Calculated properties

SrPd<sub>4</sub>P<sub>6</sub> (C2/c) by r2SCAN shifted to the HSE06 gap -> static index of refraction (electronic only) 4.81, ε<sub>∞</sub> 23.1, 589 nm refractive index 4.69, optical birefringence (λ → ∞) 0.213, 589 nm birefringence 0.738, direct optical absorption onset E<sub>onset</sub> at 1 μm⁻¹ 0.51 eV
K2Ca2IrO6 (C2/m) by r2SCAN shifted to the HSE06 gap -> static index of refraction (electronic only) 2.03, ε<sub>∞</sub> 4.12, 589 nm refractive index 2.22, optical birefringence (λ → ∞) 0.145, 589 nm birefringence 0.264, direct optical absorption onset E<sub>onset</sub> at 1 μm⁻¹ 2.47 eV
Rb3HTe2O8 (C2/m) by r2SCAN shifted to the HSE06 gap -> static index of refraction (electronic only) 1.66, ε<sub>∞</sub> 2.75, 589 nm refractive index 1.68, optical birefringence (λ → ∞) 0.076, 589 nm birefringence 0.081, Abbe number (ν<sub>d</sub>) 36
C26H48N2O4 (P-1) by r2SCAN+rVV10 shifted to the HSE06 gap -> static index of refraction (electronic only) 1.60, ε<sub>∞</sub> 2.55, 589 nm refractive index 1.61, optical birefringence (λ → ∞) 0.114, 589 nm birefringence 0.124, Abbe number (ν<sub>d</sub>) 54
GeI2 (P63mc) by r2SCAN+rVV10 shifted to the HSE06 gap -> static index of refraction (electronic only) 2.78, ε<sub>∞</sub> 7.75, 589 nm refractive index 3.10, optical birefringence (λ → ∞) 0.134, 589 nm birefringence 0.223, direct optical absorption onset E<sub>onset</sub> at 1 μm⁻¹ 2.82 eV
Li<sub>6</sub>SeO<sub>6</sub> (R-3) by r2SCAN shifted to the HSE06 gap -> static index of refraction (electronic only) 1.73, ε<sub>∞</sub> 3.01, 589 nm refractive index 1.76, optical birefringence (λ → ∞) 0.030, 589 nm birefringence 0.034, Abbe number (ν<sub>d</sub>) 42
Na<sub>3</sub>BeAlSi<sub>2</sub>O<sub>8</sub> (P2<sub>1</sub>2<sub>1</sub>2) by r2SCAN shifted to the HSE06 gap -> static index of refraction (electronic only) 1.53, ε<sub>∞</sub> 2.33, 589 nm refractive index 1.54, optical birefringence (λ → ∞) 0.002, 589 nm birefringence 0.003, Abbe number (ν<sub>d</sub>) 74
Tl3MoCl7 (Cm) by r2SCAN+U+rVV10 shifted to the HSE06 gap -> static index of refraction (electronic only) 2.15, ε<sub>∞</sub> 4.63, 589 nm refractive index 2.02, optical birefringence (λ → ∞) 0.297, 589 nm birefringence 0.613, direct optical absorption onset E<sub>onset</sub> at 1 μm⁻¹ 1.31 eV
SrBiIn<sub>2</sub>O<sub>6</sub> (R3) by r2SCAN shifted to the HSE06 gap -> static index of refraction (electronic only) 2.36, ε<sub>∞</sub> 5.58, 589 nm refractive index 2.37, optical birefringence (λ → ∞) 0.194, 589 nm birefringence 0.297, direct optical absorption onset E<sub>onset</sub> at 1 μm⁻¹ 1.31 eV
Sr5PbTe6 (C2/m) by r2SCAN+rVV10 shifted to the HSE06 gap -> static index of refraction (electronic only) 2.52, ε<sub>∞</sub> 6.35, 589 nm refractive index 2.75, optical birefringence (λ → ∞) 0.002, 589 nm birefringence 0.004, Abbe number (ν<sub>d</sub>) 8.6
TlAuUS<sub>3</sub> (Cmcm) by r2SCAN+rVV10 shifted to the HSE06 gap -> static index of refraction (electronic only) 2.86, ε<sub>∞</sub> 8.15, 589 nm refractive index 3.13, optical birefringence (λ → ∞) 0.135, 589 nm birefringence 0.262, direct optical absorption onset E<sub>onset</sub> at 1 μm⁻¹ 1.71 eV
CsNpWO6 (Imma) by r2SCAN shifted to the HSE06 gap -> static index of refraction (electronic only) 2.16, ε<sub>∞</sub> 4.65, 589 nm refractive index 2.35, optical birefringence (λ → ∞) 0.032, 589 nm birefringence 0.119, direct optical absorption onset E<sub>onset</sub> at 1 μm⁻¹ 2.24 eV
LaTa(PO<sub>4</sub>)<sub>2</sub>(SO<sub>4</sub>) (Cc) by r2SCAN shifted to the HSE06 gap -> static index of refraction (electronic only) 1.66, ε<sub>∞</sub> 2.76, 589 nm refractive index 1.69, optical birefringence (λ → ∞) 0.018, 589 nm birefringence 0.021, Abbe number (ν<sub>d</sub>) 38
Rb3Pr2PmS6 (C2/m) by r2SCAN+rVV10 shifted to the HSE06 gap -> static index of refraction (electronic only) 2.16, ε<sub>∞</sub> 4.66, 589 nm refractive index 2.27, optical birefringence (λ → ∞) 0.106, 589 nm birefringence 0.135, Abbe number (ν<sub>d</sub>) 14
Rb3ReBr2F6 (C2/m) by r2SCAN shifted to the HSE06 gap -> static index of refraction (electronic only) 1.50, ε<sub>∞</sub> 2.24, 589 nm refractive index 1.51, optical birefringence (λ → ∞) 0.034, 589 nm birefringence 0.031, direct optical absorption onset E<sub>onset</sub> at 1 μm⁻¹ 3.60 eV
Hg<sub>3</sub>MoTe<sub>2</sub>F<sub>6</sub> (C2/m) by r2SCAN+U+rVV10 shifted to the HSE06 gap -> static index of refraction (electronic only) 2.40, ε<sub>∞</sub> 5.77, 589 nm refractive index 2.63, optical birefringence (λ → ∞) 0.243, 589 nm birefringence 0.312, direct optical absorption onset E<sub>onset</sub> at 1 μm⁻¹ 2.53 eV
FeScO2Br2 (Pmm2) by r2SCAN+U+rVV10 shifted to the HSE06 gap -> static index of refraction (electronic only) 2.11, ε<sub>∞</sub> 4.44, 589 nm refractive index 2.23, optical birefringence (λ → ∞) 0.229, 589 nm birefringence 0.302, Abbe number (ν<sub>d</sub>) 9.9
C<sub>4</sub>H<sub>4</sub>BrCu<sub>3</sub>N<sub>6</sub> (P-1) by r2SCAN+rVV10 shifted to the HSE06 gap -> static index of refraction (electronic only) 1.95, ε<sub>∞</sub> 3.82, 589 nm refractive index 2.02, optical birefringence (λ → ∞) 0.220, 589 nm birefringence 0.232, Abbe number (ν<sub>d</sub>) 19
Ag2HP3O9 (P-1) by r2SCAN shifted to the HSE06 gap -> static index of refraction (electronic only) 1.69, ε<sub>∞</sub> 2.86, 589 nm refractive index 1.71, optical birefringence (λ → ∞) 0.024, 589 nm birefringence 0.024, Abbe number (ν<sub>d</sub>) 54
CsZn2SbBr8 (R-3) by r2SCAN+rVV10 shifted to the HSE06 gap -> static index of refraction (electronic only) 2.08, ε<sub>∞</sub> 4.31, 589 nm refractive index 2.18, optical birefringence (λ → ∞) 0.011, 589 nm birefringence 0.014, Abbe number (ν<sub>d</sub>) 13
YNiF6 (P-1) by r2SCAN+U shifted to the HSE06 gap -> static index of refraction (electronic only) 1.57, ε<sub>∞</sub> 2.48, 589 nm refractive index 1.60, optical birefringence (λ → ∞) 0.079, 589 nm birefringence 0.086, Abbe number (ν<sub>d</sub>) 22
ordered Mg<sub>0.5</sub>Cd<sub>0.5</sub>I<sub>2</sub> (R-3m) by r2SCAN+rVV10 shifted to the HSE06 gap -> static index of refraction (electronic only) 2.14, ε<sub>∞</sub> 4.56, 589 nm refractive index 2.22, optical birefringence (λ → ∞) 0.030, 589 nm birefringence 0.035, Abbe number (ν<sub>d</sub>) 19
K<sub>2</sub>Sm<sub>2</sub>NpSe<sub>6</sub> (C2/m) by r2SCAN+rVV10 shifted to the HSE06 gap -> static index of refraction (electronic only) 2.26, ε<sub>∞</sub> 5.11, 589 nm refractive index 2.42, optical birefringence (λ → ∞) 0.204, 589 nm birefringence 0.288, direct optical absorption onset E<sub>onset</sub> at 1 μm⁻¹ 2.65 eV
NdBrF2 (R-3m) by r2SCAN+rVV10 shifted to the HSE06 gap -> static index of refraction (electronic only) 1.81, ε<sub>∞</sub> 3.27, 589 nm refractive index 1.84, optical birefringence (λ → ∞) 0.011, 589 nm birefringence 0.012, Abbe number (ν<sub>d</sub>) 41